Computed values

| Formula | Space group | Functional | Result |
|---|---|---|---|
| Cs1 P2 Pt1 Tl1 | Cmcm, no. 63 | r2SCAN+rVV10 | formation energy -0.4 eV per atom |
| Br2 Ga1 H2 P1 | C2221, no. 20 | DFT (r2SCAN) | magnetic moment 0.0 μB per atom |
| Br1 Sb1 Se1 | P3m1, no. 156 | r2SCAN+rVV10 | formation energy -0.5 eV per atom |
| Ag1 La1 Pb1 | F-43m, no. 216 | DFT (r2SCAN) | volume 29 Å³ per atom |
| N1 Nb1 O7 W1 | Imm2, no. 44 | DFT (r2SCAN) | magnetic moment 0.0 μB per atom |
| Na4SrBi2 | R-3m | r2SCAN+rVV10 | theoretical band gap 0.5 eV |
| In3AlAsP3 | Pmm2 | a calculation of effective masses (r2SCAN on HSE06's structure, without spin-orbit coupling) | mean hole mass 0.39 mₑ; density-of-states mass of the electrons 0.11 mₑ; electron mass in the lightest direction 0.11 mₑ; electron mass in the heaviest direction 0.16 mₑ; electrons' distance to the next band at their edge 0.54 eV; density-of-states mass of the holes 1.39 mₑ |
| Mg3Pd4Sb4 | P-43m | DFT (PBEsol) | formation energy -0.5 eV per atom |